Computed values

super-tetragonal BiFeO3; rev-vdW-DF2 (remark: not the ground state); computed VBM–CBM gap 0.00 eV
cubic CaF2; HSEsol; computed VBM–CBM gap 9.06 eV [measured: band gap = 11.8 eV]
LuY2N3 (Immm); DFT-PBE (remark: doubtful: the gap is so narrow that the bands may be crossed or inverted); computed VBM–CBM gap 0.12 eV
ordered SnS0.125Te0.875 (Pmmm), same cell size and shape as Pb8STe7; DFT (LDA); computed VBM–CBM gap 0.00 eV
AuCu3Sn4 (C2/m), -2.25% biaxial strain in (001), no Poisson relaxation; DFT-PBEsol; computed VBM–CBM gap 0.00 eV
Sr3AlNbO7 (I4mm), -0.5% isotropic strain within the (001) plane; DFT-PBEsol; computed VBM–CBM gap 0.16 eV
ordered In0.5Ga0.5S, isolated sheet, +1.5% in-plane uniaxial strain perpendicular to the shortest lattice vector; MS2; computed VBM–CBM gap 2.27 eV
SnO (Pmn21); DFT (LDA); computed VBM–CBM gap 1.19 eV [measured: SnO (P4/nmm): band gap = 0.7 eV (indirect, optical absorption)]
TaVS5 (I4mm), at 2 GPa; DFT-r2SCAN; computed VBM–CBM gap 0.00 eV
KHg4As3 (P4/mmm); DFT-PBE; computed VBM–CBM gap 0.00 eV
ordered In0.375Ga0.5Al0.125Se (P3m1), +2% axial strain in the [1-100] direction; HSE06@PBE; computed VBM–CBM gap 1.11 eV
Mg3Zn3SSe5 (Cm), +1.5% biaxial strain in the (001) plane; HSE06@PBE; computed VBM–CBM gap 2.53 eV
BO2N, sheet, +1% uniaxial strain in its plane, at right angles to a shortest lattice vector; rev-vdW-DF2; computed VBM–CBM gap 0.41 eV
wurtzite CuI (P63mc), +2% axial strain in the [0001] direction; PBEsol0; computed VBM–CBM gap 2.43 eV [measured: unstrained CuI (F-43m): band gap = 2.95 eV (298 K)]
HgMg2SeTe2 (P3m1); GW (G0W0@PBE); computed VBM–CBM gap 0.89 eV
Sc2Ga2SiO8 (C2/m); DFT-PBE; computed VBM–CBM gap 3.00 eV
GaAlS3 (Cc), +1.5% biaxial strain in (001), no Poisson relaxation; PBE0@PBE; computed VBM–CBM gap 4.03 eV
TiGeO4 (F-43m); DFT-r2SCAN; computed VBM–CBM gap 4.85 eV
2H-WSe2 (P63/mmc); GW (G0W0@PBE); computed VBM–CBM gap 1.40 eV [measured: band gap = 1.2 eV (n-type)]
SnGe2STe2 (Cm), ε = +2% along [010], all other strain components zero; HSE06@PBE; computed VBM–CBM gap 0.85 eV
ordered Sn1.5Ge1.5N4 (Pm), -2.25% isotropic strain within the (001) plane; HSE06@PBE; computed VBM–CBM gap 1.91 eV
farringtonite Mg3P2O8 (P21/c), +4.5% shear strain between [100] and [010]; HSE06@PBE; computed VBM–CBM gap 6.89 eV
GeSi2O6 (C2); DFT-PBEsol (remark: doubtful); computed VBM–CBM gap 4.51 eV
Pb2TiSnO6 (Amm2), shear strain of +6.75% between the [001] and [010] directions; PBE0; computed VBM–CBM gap 3.94 eV